formula	case	theory	remark	result
amorphous In-Zn oxide (In:Zn = 1:5)	O atom (bonded to 2 In and 2 Zn; 2.97 Å from the defect) at an O vacancy holding one H (charge -1; as H on metal; the missing O was bonded to 2 In and 2 Zn; nearest metals Zn at 1.8 Å, In at 2.3 Å, In at 2.4 Å, Zn at 2.7 Å and Zn at 3.6 Å)	LAK on r²SCAN geometries	such values missed their lab check; a learned potential made the glass; it may ionize in a larger cell; metals trap two of the electrons, and in HSE06 such forms are almost never as stable as charge +1	nuclear quadrupole coupling constant C_Q of ¹⁷O 2.10 MHz
a-InGaO (In:Ga = 1:2)	O atom (bonded to 1 In and 2 Ga; 3.14 Å from the defect) at an O vacancy holding two H (charge 0; as two H on metals; the missing O was bonded to 2 In and 1 Ga; nearest metals Ga at 1.9 Å, Ga at 2.7 Å, In at 2.9 Å, Ga at 3.2 Å and In at 3.3 Å)	LAK on r²SCAN geometries	such values missed their lab check; a learned potential made the glass; the sign means little, as η is near 1	nuclear quadrupole coupling constant C_Q of ¹⁷O 3.48 MHz
amorphous oxide with a metal composition of In:Ga:Zn = 3:1:1	O atom (bonded to 2 In and 1 Ga; 3.29 Å from the defect) at interstitial H (charge -1; as H on metal; nearest metals Zn at 1.6 Å, In at 2.0 Å, In at 2.7 Å, Ga at 3.1 Å and In at 3.4 Å)	LAK on r²SCAN geometries	such values missed their lab check; a learned potential made the glass; usually not the lowest form at this charge	nuclear quadrupole coupling constant C_Q of ¹⁷O 5.15 MHz
a-InGaO (In:Ga = 1:1)	O atom (bonded to 2 In and 1 Ga; 2.97 Å from the defect) at an O vacancy with one H 2.4 Å away (charge -1; as H on metal; the missing O was bonded to 1 In and 2 Ga; the metals nearest to the vacant site are Ga at 1.3 Å, In at 1.9 Å, Ga at 2.2 Å, Ga at 3.6 Å and In at 3.6 Å)	HSE06 on r²SCAN geometries	such values missed their lab check; a learned potential made the glass; metals trap two of the electrons, and in HSE06 such forms are almost never as stable as charge +1	nuclear quadrupole coupling constant C_Q of ¹⁷O 5.91 MHz
amorphous oxide with a metal composition of In:Ga:Zn = 5:1:6	O atom (bonded to 4 Zn at 1.88 to 2.01 Å), defect-free, quenched sample 6	DFT-r2SCAN	such values missed their lab check; a learned potential made the glass	nuclear quadrupole coupling constant C_Q of ¹⁷O 2.59 MHz; quadrupolar asymmetry 0.69
amorphous oxide with a metal composition of In:Ga:Zn = 1:1:2	O atom (bonded to 1 In, 1 Ga and 2 Zn; 3.48 Å from the defect) at interstitial H (charge -1; as a hydroxyl; nearest metals Zn at 2.5 Å, Zn at 2.5 Å, Zn at 2.7 Å, Ga at 2.8 Å and In at 3.1 Å)	LAK on r²SCAN geometries	such values missed their lab check; a learned potential made the glass; it may ionize in a larger cell; metals trap two of the electrons, and in HSE06 such forms are almost never as stable as charge +1; includes a lasting rearrangement of the glass	nuclear quadrupole coupling constant C_Q of ¹⁷O 3.50 MHz
amorphous oxide with a metal composition of In:Ga:Zn = 2:3:1	O atom (bonded to 3 Ga; 2.90 Å from the defect) at an O vacancy (charge 0; the missing O was bonded to 2 In and 2 Ga; nearest metals Ga at 1.6 Å, In at 1.8 Å, In at 2.5 Å, Ga at 2.8 Å and Zn at 2.9 Å)	LAK on r²SCAN geometries	such values missed their lab check; a learned potential made the glass	nuclear quadrupole coupling constant C_Q of ¹⁷O 5.04 MHz
a-InGaO (In:Ga = 1:5)	O atom (bonded to 3 Ga at 1.86 to 1.95 Å) (the higher in coupling of 2 such), defect-free, quenched sample 7	HSE06 on r²SCAN geometries	such values missed their lab check; a learned potential made the glass	nuclear quadrupole coupling constant C_Q of ¹⁷O 5.55 MHz
a-InZnO (In:Zn = 2:1)	O atom (bonded to 2 In and 1 Zn at 1.86 to 2.10 Å), defect-free, quenched sample 6	HSE06 on r²SCAN geometries	such values missed their lab check; a learned potential made the glass	nuclear quadrupole coupling constant C_Q of ¹⁷O 4.90 MHz
amorphous Ga-Zn oxide (Ga:Zn = 2:1)	O atom (bonded to 2 Ga and 1 Zn; 2.69 Å from the defect) at an O vacancy holding one H (charge +1; as H on metal; the missing O was bonded to 3 Ga; nearest metals Ga at 1.6 Å, Ga at 2.2 Å, Ga at 2.7 Å, Zn at 3.2 Å and Ga at 3.5 Å)	LAK on r²SCAN geometries	such values missed their lab check; a learned potential made the glass	nuclear quadrupole coupling constant C_Q of ¹⁷O 3.76 MHz
a-InGaO (In:Ga = 2:1)	O atom (bonded to 4 In; 3.42 Å from the defect) at interstitial H (charge -1; as a hydroxyl; nearest metals In at 2.5 Å, In at 2.7 Å, In at 2.7 Å, In at 2.7 Å and In at 2.8 Å)	LAK on r²SCAN geometries	such values missed their lab check; a learned potential made the glass; metals trap two of the electrons, and in HSE06 such forms are almost never as stable as charge +1; includes a lasting rearrangement of the glass	nuclear quadrupole coupling constant C_Q of ¹⁷O 2.24 MHz
amorphous oxide with a metal composition of In:Ga:Zn = 2:1:2	O atom (bonded to 3 In and 1 Ga; to 2 In and 1 Ga without the defect; 3.38 Å from the defect) at an O vacancy with one H 2.1 Å away (charge -1; as H on metal; the missing O was bonded to 3 In and 1 Zn; the metals nearest to the vacant site are Zn at 1.7 Å, In at 1.7 Å, In at 2.1 Å, In at 2.6 Å and Zn at 3.6 Å)	DFT-r2SCAN	such values missed their lab check; a learned potential made the glass; it may ionize in a larger cell; metals trap two of the electrons, and in HSE06 such forms are almost never as stable as charge +1	nuclear quadrupole coupling constant C_Q of ¹⁷O 2.56 MHz; quadrupolar asymmetry 0.73
amorphous oxide with a metal composition of In:Ga:Zn = 3:2:1	O atom (bonded to 1 In, 1 Ga and 2 Zn; 3.36 Å from the defect) at an O vacancy (charge +2; the missing O was bonded to 1 In, 2 Ga and 1 Zn; nearest metals In at 2.3 Å, Zn at 2.4 Å, Ga at 2.6 Å, Ga at 2.7 Å and Ga at 3.1 Å)	DFT-r2SCAN	such values missed their lab check; a learned potential made the glass	nuclear quadrupole coupling constant C_Q of ¹⁷O -2.57 MHz; quadrupolar asymmetry 0.33
InGaZnO4 quenched into the amorphous state at 270 K ps⁻¹	O atom (bonded to 2 Ga and 1 Zn; 3.24 Å from the defect) at an O vacancy with one H 4.0 Å away (charge -1; as H on metal; the missing O was bonded to 2 In and 1 Ga; the metals nearest to the vacant site are Zn at 1.7 Å, In at 2.0 Å, In at 2.5 Å, Zn at 3.0 Å and Ga at 3.5 Å)	LAK on r²SCAN geometries	such values missed their lab check; a learned potential made the glass; it may ionize in a larger cell; metals trap two of the electrons, and in HSE06 such forms are almost never as stable as charge +1	nuclear quadrupole coupling constant C_Q of ¹⁷O 5.06 MHz
amorphous oxide with a metal composition of In:Ga:Zn = 10:1:1	O atom (bonded to 2 In and 1 Zn; to 3 In and 1 Zn without the defect; 1.77 Å from the defect) at interstitial H (charge +1; as a hydroxyl; nearest metals Ga at 2.4 Å, In at 2.6 Å, In at 2.8 Å, In at 2.9 Å and Zn at 3.2 Å)	DFT-r2SCAN	such values missed their lab check; a learned potential made the glass; includes a lasting rearrangement of the glass	nuclear quadrupole coupling constant C_Q of ¹⁷O 3.44 MHz; quadrupolar asymmetry 0.54
amorphous oxide with a metal composition of In:Ga:Zn = 2:1:3	O atom (bonded to 1 In and 2 Ga; 2.87 Å from the defect) at an O vacancy holding one H (charge -1; as H on metal; the missing O was bonded to 1 Ga and 3 Zn; nearest metals Ga at 1.8 Å, Zn at 1.9 Å, Zn at 2.5 Å, Zn at 2.9 Å and Zn at 3.3 Å)	DFT-r2SCAN	such values missed their lab check; a learned potential made the glass; it may ionize in a larger cell; metals trap two of the electrons, and in HSE06 such forms are almost never as stable as charge +1	nuclear quadrupole coupling constant C_Q of ¹⁷O 4.36 MHz; quadrupolar asymmetry 0.45
amorphous In-Ga-Zn oxide (In:Ga:Zn = 1:2:1)	O atom (neighbours Zn at 1.99 Å (which has 4 O), Zn at 2.02 Å (5 O), In at 2.09 Å (5 O), In at 2.11 Å (6 O); 2.61 Å from the defect) at an O vacancy holding one H (charge +1; as H on metal; the missing O was bonded to 1 In and 2 Ga; nearest metals Ga at 1.6 Å, Ga at 2.8 Å, In at 2.8 Å, In at 2.9 Å and Zn at 3.2 Å)	LAK on r²SCAN geometries	such values missed their lab check; a learned potential made the glass	nuclear quadrupole coupling constant C_Q of ¹⁷O 2.41 MHz; quadrupolar asymmetry 0.32
amorphous In-Zn oxide (In:Zn = 5:1)	O atom (bonded to 3 In; 3.74 Å from the defect) at interstitial H (charge +1; as a hydroxyl; nearest metals In at 2.5 Å, In at 2.6 Å, In at 2.7 Å, In at 2.8 Å and Zn at 2.9 Å)	DFT-r2SCAN	such values missed their lab check; a learned potential made the glass	nuclear quadrupole coupling constant C_Q of ¹⁷O 5.72 MHz; quadrupolar asymmetry 0.23
amorphous oxide with a metal composition of In:Ga:Zn = 1:4:1	O atom (bonded to 3 Ga; 2.96 Å from the defect) at an O vacancy (charge 0; the missing O was bonded to 3 Ga; nearest metals Ga at 1.4 Å, Ga at 1.7 Å, Ga at 2.4 Å, Ga at 3.5 Å and In at 3.6 Å)	DFT-r2SCAN	such values missed their lab check; a learned potential made the glass	nuclear quadrupole coupling constant C_Q of ¹⁷O 4.98 MHz; quadrupolar asymmetry 0.28
am-Ga2O3	O atom (bonded to 3 Ga at 1.81 to 1.97 Å) (the higher in coupling of 2 such), defect-free, quenched sample 7	DFT-r2SCAN	such values missed their lab check; a learned potential made the glass	nuclear quadrupole coupling constant C_Q of ¹⁷O 4.63 MHz; quadrupolar asymmetry 0.51
amorphous oxide with a metal composition of In:Ga:Zn = 1:3:6	O atom (bonded to 1 Ga and 3 Zn; 3.55 Å from the defect) at an O vacancy holding two H (charge +2; as one H on metal and a hydroxyl; the missing O was bonded to 4 Zn; nearest metals Zn at 1.8 Å, Zn at 2.1 Å, Zn at 2.7 Å, Zn at 2.9 Å and Ga at 3.5 Å)	HSE06 on r²SCAN geometries	such values missed their lab check; a learned potential made the glass	nuclear quadrupole coupling constant C_Q of ¹⁷O 1.83 MHz
a-InZnO (In:Zn = 1:1)	O atom (bonded to 2 In and 2 Zn; 3.69 Å from the defect) at an O vacancy with one H 3.6 Å away (charge -1; as H on metal; the missing O was bonded to 1 In and 3 Zn; the metals nearest to the vacant site are In at 2.0 Å, Zn at 2.1 Å, In at 2.4 Å, In at 2.6 Å and Zn at 3.1 Å)	LAK on r²SCAN geometries	such values missed their lab check; a learned potential made the glass; it may ionize in a larger cell; metals trap two of the electrons, and in HSE06 such forms are almost never as stable as charge +1	nuclear quadrupole coupling constant C_Q of ¹⁷O 1.46 MHz
a-InZnO (In:Zn = 1:3)	O atom (bonded to 2 In and 2 Zn; 3.40 Å from the defect) at interstitial H (charge -1; as H on metal; nearest metals Zn at 1.6 Å, Zn at 2.4 Å, Zn at 2.4 Å, Zn at 2.7 Å and Zn at 3.2 Å)	HSE06 on r²SCAN geometries	such values missed their lab check; a learned potential made the glass; usually not the lowest form at this charge; includes a lasting rearrangement of the glass	nuclear quadrupole coupling constant C_Q of ¹⁷O 2.69 MHz
am-In2O3	O atom (bonded to 4 In at 2.08 to 2.38 Å), defect-free, quenched sample 5	DFT-r2SCAN	such values missed their lab check; a learned potential made the glass	nuclear quadrupole coupling constant C_Q of ¹⁷O 1.86 MHz; quadrupolar asymmetry 0.50
a-GaZnO (Ga:Zn = 5:1)	O atom (bonded to 3 Ga and 1 Zn; to 3 Ga without the defect; 2.77 Å from the defect) at an O vacancy with one H 2.9 Å away (charge -1; as H on metal; the missing O was bonded to 3 Ga; the metals nearest to the vacant site are Ga at 1.5 Å, Ga at 1.6 Å, Ga at 2.1 Å, Ga at 3.1 Å and Ga at 3.5 Å)	DFT-r2SCAN	such values missed their lab check; a learned potential made the glass; metals trap two of the electrons	nuclear quadrupole coupling constant C_Q of ¹⁷O 4.56 MHz; quadrupolar asymmetry 0.37
a-InGaO (In:Ga = 3:1)	O atom (bonded to 3 In and 1 Ga at 2.02 to 2.36 Å), defect-free, quenched sample 8	DFT-r2SCAN	such values missed their lab check; a learned potential made the glass	nuclear quadrupole coupling constant C_Q of ¹⁷O 2.03 MHz; quadrupolar asymmetry 0.53
amorphous In-Zn oxide (In:Zn = 1:2)	O atom (bonded to 1 In and 3 Zn at 1.90 to 2.22 Å), defect-free, quenched sample 5	DFT-r2SCAN	such values missed their lab check; a learned potential made the glass	nuclear quadrupole coupling constant C_Q of ¹⁷O 1.70 MHz; quadrupolar asymmetry 0.59
a-GaZnO (Ga:Zn = 1:1)	O atom (bonded to 3 Ga; 2.98 Å from the defect) at an O vacancy (charge 0; the missing O was bonded to 2 Ga and 1 Zn; nearest metals Ga at 1.4 Å, Zn at 1.8 Å, Ga at 2.0 Å, Zn at 3.1 Å and Zn at 3.2 Å)	LAK on r²SCAN geometries	such values missed their lab check; a learned potential made the glass	nuclear quadrupole coupling constant C_Q of ¹⁷O 5.57 MHz
amorphous oxide with a metal composition of In:Ga:Zn = 4:1:1	O atom (bonded to 2 In and 1 Ga; 2.66 Å from the defect) at interstitial H (charge -1; as H on metal; nearest metals Zn at 1.6 Å, In at 2.4 Å, Ga at 2.9 Å, In at 3.0 Å and In at 3.0 Å)	HSE06 on r²SCAN geometries	such values missed their lab check; a learned potential made the glass; usually not the lowest form at this charge; the sign means little, as η is near 1	nuclear quadrupole coupling constant C_Q of ¹⁷O 4.38 MHz
a-GaZnO (Ga:Zn = 1:2)	O atom (bonded to 2 Ga and 1 Zn; 3.54 Å from the defect) at interstitial H (charge -1; as a hydroxyl; nearest metals Zn at 2.4 Å, Zn at 2.6 Å, Zn at 2.6 Å, Zn at 2.6 Å and Zn at 2.7 Å)	DFT-r2SCAN	such values missed their lab check; a learned potential made the glass; metals trap two of the electrons, and in HSE06 such forms are almost never as stable as charge +1; includes a lasting rearrangement of the glass	nuclear quadrupole coupling constant C_Q of ¹⁷O 4.89 MHz; quadrupolar asymmetry 0.53